Within DFT (PBEsol), CaRu₂C₂ (space group Fddd) is found to have a bulk modulus B_0 of 208 GPa.

Within DFT (PBEsol), YTiN₂ (space group R3̄m) is found to have a heat of formation of -1.79 eV/atom.

Zr2CrFe3 (space group R-3m) was studied in r2SCAN meta-GGA (remark: not the ground state; doubtful), where its heat of formation equals -0.04 eV/atom.

Within r2SCAN meta-GGA, SrPbHf2O6 (space group Imm2) is found to have a volume of 13.8 Å³/atom.

Mn₂IrB₂ (space group Cmmm) was studied in PBEsol+SOC, where its density of electronic states g(E) within roughly 0.2 eV on either side of the Fermi level equals 0.810 states/eV per atom, its maximum spin magnetic moment on a single atom equals 2.411 μ_B and its highest atom-resolved orbital moment m_L in absolute value equals 0.040 μ_B.

Within DFT (PBEsol), HfZrSi (space group Ima2) is found to have a volume of 18.5 Å³/atom.

Measurements on MgO (Fm-3m) find a refractive index of 1.715 (at 1529.52 nm, 296.45 K). MgO (magnesium oxide) (space group Fm3̄m) was studied in G0W0+BSE, where its refractive index n at 589 nm with electron-hole interaction equals 1.772.

Measurements on unstrained MnRh (tetragonal CuAu (L1_0) type, P4/mmm) find an ordered moment of 2.3 μB (for Mn, 77 K, neutron diffraction). Within PBEsol+SOC, MnRh (space group Pm3̄m) (+1.6% biaxial strain in the (110) plane) is found to have a density of electronic states g(E) within roughly 0.2 eV on either side of the Fermi level of 0.822 states/eV per atom, a maximum spin magnetic moment on a single atom of 3.472 μ_B and a highest atom-resolved orbital moment m_L in absolute value of 0.025 μ_B.

Cs2VI3F (space group Immm) (+3% uniaxial strain along [010]) was studied in HSE06 hybrid DFT, where its maximum spin magnetic moment on a single atom equals 2.475 μ_B, its E_strained − E_unstrained equals 3.264 meV atom⁻¹ and its stress along the uniaxial loading direction (positive for tension) equals 0.894 GPa.

Mn₂As (dimanganese arsenide) (space group P4/nmm) was studied in DFT (PBEsol) (remark: without LO-TO splitting), where its highest-frequency Γ mode without LO–TO splitting equals 332 cm⁻¹.

Within r2SCAN meta-GGA, Fr₂K₂OBrCl (space group I4mm) (remark: doubtful) is found to have a harmonic mean of the directional hole effective masses of 1.874 m0.

ZrTi₂Ni₃Si₃ (space group P3m1) was studied in DFT (PBEsol), where its polycrystalline shear modulus in the Voigt-Reuss-Hill approximation equals 95.41 GPa, its VRH-averaged elastic modulus E equals 240.3 GPa, its elastic tensor component C11 equals 297.6 GPa, its elastic tensor component C12 equals 100.8 GPa and its elastic tensor component C13 equals 102.1 GPa.